Calculations on a sheet of TiBr2 (-1.2% uniaxial strain along the shortest lattice vector) with DFT-HSE06 yield a valence band maximum below the vacuum level of 4.9 eV.
Calculations on a sheet of ordered InSe0.5S0.5 with HSE06@PBE (remark: doubtful) yield a valence band maximum below the vacuum level of 6.7 eV.
Calculations on a sheet of PtSSe with DFT-HSE06 (remark: doubtful) yield a valence band maximum below the vacuum level of 7.0 eV.
With DFT-PBE, we obtain for a sheet of MoS2 a valence band maximum below the vacuum level of 5.9 eV.
With PBE+U, we obtain for a sheet of CoCl2 (in-plane uniaxial ε = +2%, ⊥ shortest lattice translation) a valence band maximum below the vacuum level of 7.4 eV.
With revPBE, we obtain for a sheet of HfZrSiGeTe8 (+2% uniaxial strain along a shortest lattice vector, other dimensions held) a valence band maximum below the vacuum level of 4.8 eV.
Calculations on a sheet of LaYGeI2 with DFT-PBE (remark: doubtful) yield a valence band maximum below the vacuum level of 4.7 eV.
Calculations on a sheet of Pt2SSe2Te with DFT-PBE (remark: doubtful) yield a valence band maximum below the vacuum level of 5.0 eV.